First-principles data

## MoP (P63/mmc), started as NiAs type
WC results
remark: doubtful: it includes the strain energy of another functional's geometry
relative energy E$_{rel}$ vs. the WC-type polymorph: 54.90 meV/atom

## WP (No. 186)
r²SCAN results
remark: doubtful: it includes the strain energy of another functional's geometry
relative energy E$_{rel}$ vs. the WC-type polymorph: 582.6 meV/atom